DFT results

CaMgAu2 (P4/mmm) by PET-MAD-S 1.6 (machine-learned potential) => volume per atom 21 A^3/atom
Ru2IrZn6Pd3 (Cmmm, no. 65) by HSE06 => computed energy gap 0.0 eV
HgZnSn2Bi4 (I-4, no. 82) by PBEsol+D3(BJ) => electronic density of states near the Fermi level (within about 0.2 eV) 0.147 states/eV per atom
Cd2HfO4 (C2/m, no. 12), +2.25% biaxial (001) strain at constant perpendicular cell length by HSE06 => computed energy gap 3.0 eV